formula, case, theory, remark, result
rocksalt-structured ZnO with 8.33% of its cation sites taken by Li and 8.33% by Y, "zero stress, one Zn40Li4Y4O48 special quasirandom structure (SQS)", r2SCAN+rVV10, -, volume per cation 19.94 Å^3
In-doped wurtzite GaN with In on 8.33% of cation sites, "(0001) epitaxial film, -1% biaxial strain, alloy modeled by one Ga44In4N48 SQS, polarization reversal of 48 formula units along the lowest path found without constraints", r2SCAN+rVV10, -, volume per cation at the transition state 23.39 Å^3; c/a ratio at the saddle point 1.688; theoretical band gap Eg (at the transition state) 2.03 eV
Eu-doped tetragonal (P42/nmc) ZrO2 with Eu on 12.5% of cation sites and compensating vacancies on 3.12% of O sites, "zero stress, one Zr28Eu4O62 special quasirandom structure (SQS)", r2SCAN+rVV10, -, volume per cation 34.22 Å^3
layered hexagonal (held flat) AlN with Si on 8.33% of the cation sites and C on 8.33% of the anion sites, "stress-free, one quasi-random Al44Si4C4N44 cell", r2SCAN+rVV10, -, volume per cation 19.45 Å^3; c/a 1.276
"N-substituted o-ZrO2 (Pca2₁, polar) with N on 3.12% of anion sites and compensating vacancies on 1.56% of O sites", "(001) thin film, ε_biaxial = +2%, Zr32O61N2 supercell, coherent switching by interchange of the polar and spacer layers", r2SCAN+rVV10, -, volume per cation at the transition state 35.11 Å^3; theoretical band gap Eg (at the transition state) 3.07 eV
"Mg-Sn codoped zincblende GaN with 12.5% and 12.5% of the cations replaced, respectively", "zero stress, one Ga36Mg6Sn6N48 special quasirandom structure (SQS)", r2SCAN+rVV10, -, volume per cation 23.83 Å^3
layered hexagonal (held flat) AlN with C on 2.08% of the anion sites and O on 2.08% of the anion sites, fully relaxed Al48CN46O supercell, r2SCAN+rVV10, -, volume per cation 19.45 Å^3; c/a 1.264
"Ca-Si codoped zincblende Al0.75Sc0.25N with 2.08% and 2.08% of the cations replaced, respectively", "zero stress, one Al34Sc12SiCaN48 special quasirandom structure (SQS)", r2SCAN+rVV10, -, volume per cation 22.83 Å^3
polar orthorhombic HfO2 (space group 29) with cation-site Be at 3.12% and compensating O vacancies on 1.56% of the O sublattice, "(001) epitaxial film, biaxial strain of 0%, alloy modelled by one Hf31BeO63 SQS, spatially uniform switching by oxygen transit through the metal planes, via Pbcm", r2SCAN+rVV10, -, volume per cation at the transition state 32.17 Å^3; theoretical band gap Eg (at the transition state) 3.72 eV
polar o-ZrO2 with 12.5% of the cations replaced by Ti, "(111) layer under equibiaxial strain of +2%, one Zr28Ti4O64 special quasi-random cell, domain-wall-free switching with interchange of spacer and polar sublayers", r2SCAN+rVV10, the polar phase is strongly distorted; the band's highest image may be no saddle, volume per cation at the transition state 34.04 Å^3; theoretical band gap Eg (at the transition state) 3.51 eV
polar orthorhombic (Pca21) ZrO2, "clamped to the polar phase's (101) plane at -2% biaxial strain, in its own lowest orientation", r2SCAN+rVV10, -, volume per cation 33.14 Å^3; mean in-plane stress (tensile positive) -8.1 GPa
antipolar orthorhombic (Pbca) ZrO2 with N on 3.12% of the anion sites and F on 3.12% of the anion sites, "stress-free, Zr32O60N2F2 cell", r2SCAN+rVV10, -, volume per cation 33.84 Å^3
antipolar Pbca-ZrO2 with 9.38% of the host cations replaced by lanthanum and 9.38% by vanadium, "zero stress, one Zr26La3V3O64 special quasirandom structure (SQS)", r2SCAN+rVV10, -, volume per cation 34.29 Å^3
polar orthorhombic (Pca21) HfO2 with Y on 12.5% of the cation sites and compensating vacancies on 3.12% of the O sites, "(001) film at +2% biaxial strain, one quasi-random Hf28Y4O62 cell, uniform polarization reversal with oxygen crossing the cation planes, through Pbcm", r2SCAN+rVV10, -, volume per cation at the transition state 34.11 Å^3; theoretical band gap Eg (at the transition state) 3.73 eV
polar orthorhombic ZrO2 (space group 29) with cation-site Al at 12.5% and compensating O vacancies on 3.12% of the O sublattice, "(111) thin film under +2% biaxial strain, one quasirandom Zr28Al4O62 supercell", r2SCAN+rVV10, the polar phase is strongly distorted, volume per cation 33.88 Å^3; average polar anion displacement relative to the fluorite structure 0.160 Å; mean in-plane stress (tensile positive) 3.8 GPa
"wurtzite GaN alloyed with Zn and Sn at 25% and 25% of the cation sites, respectively", "zero stress, one Ga24Zn12Sn12N48 SQS supercell, coherent switching path through the planar layered-hexagonal structure", r2SCAN+rVV10, -, volume per cation at the transition state 24.20 Å^3; c/a ratio at the saddle point 1.407; theoretical band gap Eg (at the transition state) 0.25 eV